Computed values

## Si substituting for Co at the coincidence interface of B20 CoSi(001) with two sheets of graphene, one antisite atom per 0.77 nm², matched at 4:15 surface cells, rotated by 15°, graphene strained by 0.8% and -3%
RPBE+D4 results
remark: not checked against measurements; an idealized interface, with no sites tried inside the graphene; the interface was relaxed in a higher electronic state
segregation energy at the most stable site, relative to a substitutional site in bulk CoSi (negative = favorable segregation): -2.04 eV

## MgZn3Se4 [P-43m], interstitial Si, an ordered alloy
G0W0@r2SCAN + r2SCAN relaxation energies results
remark: a lower state may be missing; the host's gap may be too narrow; not converged with the cell's size; not checked against measurements
E(1+/2+) - E_VBM: 1.72 eV
E(0/1+) - E_VBM: 1.84 eV

## hexagonal lanthanum(III) oxide [P-3m1], complex formed by the oxygen self-interstitial and lanthanum-site hafnium, charge +2, spin 1/2, about C1 symmetry, nucleus: Hf with 6 O at 2.05 to 2.27 Å, part of the defect, 3.2 Å from the atom with the most spin
HSE06 results
remark: the isotropic part lacks core polarization
smallest-magnitude principal value of the ¹⁷⁷Hf hyperfine tensor: -9.75 MHz
¹⁷⁷Hf HFC principal value A_ii (second largest in magnitude): -10.2 MHz
largest-magnitude principal value of the ¹⁷⁷Hf hyperfine tensor: -11.1 MHz

## amorphous InGaZnO4, O atom (neighbours Ga at 2.01 Å (which has 5 O), Ga at 2.02 Å (6 O), In at 2.15 Å (6 O), Zn at 2.18 Å (4 O); 2.83 Å from the defect) at an O vacancy holding one H (charge 0; as H on metal; the missing O was bonded to 1 In, 1 Ga and 1 Zn; nearest metals Ga at 1.9 Å, Zn at 1.9 Å, In at 2.5 Å, Ga at 2.6 Å and In at 2.9 Å)
LAK on r2SCAN geometries results
remark: not checked against measurements; a learned potential made the glass; it may ionize in a larger cell; this form is never the stable one in HSE06
one-third of the trace of the ¹⁷O hyperfine tensor: -63.1 MHz
¹⁷O hyperfine principal value (smallest in magnitude): -53.1 MHz
intermediate-magnitude principal value of the ¹⁷O hyperfine tensor: -53.2 MHz
principal ¹⁷O HFCC (largest in magnitude): -83.0 MHz

## a-Ga-Zn-O (cation ratio Ga:Zn = 1:5), Zn atom (bonded to 3 O; to 4 O without the defect; 2.28 Å from the defect) at an O vacancy with one H 2.8 Å away (charge -1; as H on metal; the missing O was bonded to 1 Ga and 2 Zn; the metals nearest to the vacant site are Zn at 1.5 Å, Ga at 1.6 Å, Zn at 1.9 Å, Zn at 3.2 Å and Zn at 3.5 Å)
LAK on r2SCAN geometries results
remark: such values missed their lab check; a learned potential made the glass; metals trap two of the electrons, and in HSE06 such forms are almost never as stable as charge +1
⁶⁷Zn C_Q: 46.7 MHz

## Pd(111) (clean surface), ordered monolayer of the phosphonic acid C6H7O3P (R-PO(OH)2 → RPO3H* + ½ H2, R = phenyl), 5.09 molecules per nm², 2 per cell
r2SCAN+rVV10 on rev-vdW-DF2 geometries results
remark: this kind of calculation missed its lab check; r2SCAN+rVV10's magnetism here may be an artefact; such changes were mostly too negative; without spin, though the layer may be magnetic
ΔΦ: -1.83 eV

## amorphous Al2O3 between Mo(110) electrodes with 6.2 more O per nm², Al atom (bonded to 4 O at 1.76 to 2.04 Å and 1 N at 1.85 Å; bonded to the added N; 2.6 Å into the amorphous Al2O3 from the electrode's outer plane) at N on O's site (1.0 Å outside the electrode's outer plane) in a stack
r2SCAN ΔSCF results
remark: atoms' shifts narrowly missed their lab check; one small model of the interface; the stack has a lower, rebuilt form; includes a wider rearrangement of the stack; atoms move off their sites; the frozen core made Al's shifts 12% off in test molecules
defect-induced shift in the Al 2p binding energy of the same atom: -0.39 eV

## aniline (C6H5NH2) adsorbed on the clean (110) surface of IrO₂, coverage 0.83 per nm², intact
r2SCAN+rVV10 results
remark: the thin slab distorts
minimum C-Ir distance between adsorbate C and surface Ir: 2.36 Å
minimum N-Ir distance between adsorbate N and surface Ir: 2.12 Å
closest H···O hydrogen-bonding contact, adsorbate N-H as donor: 1.97 Å
maximum adsorption-induced C–N bond length change: 0.047 Å
maximum adsorption-induced N–H bond length change: 0.030 Å
largest change in C-C bond length on adsorption: 0.024 Å